B on the C site complexed with the H interstitial in 4H-SiC was studied in r2SCAN (remark: at or just beyond a band edge in HSE06), where its (0/+) charge transition level above the VBM equals -0.19 eV.